1. CF₂ on Pt(111) bearing a (2×2) quarter layer of O at fcc sites, molecular adsorption, coverage 0.94 nm⁻²: vdW-DF2 (remark: at best metastable, as a reacted form is lower in r2SCAN+rVV10; a bond of the surface opens) shortest bond from adsorbate C to surface O 1.30 Å